Simulation summary

| Crystal | Symmetry | Case | Method | Phonon frequency below which 50% of the heat is carried for a grain size of 100 nm [cm⁻¹] | Phonon frequency below which 90% of the heat is carried for a grain size of 100 nm [cm⁻¹] |
|---|---|---|---|---|---|
| SrCo3(P2O7)2 | P2_1/c | at 300 K | r2SCAN+U | 67 | 193 |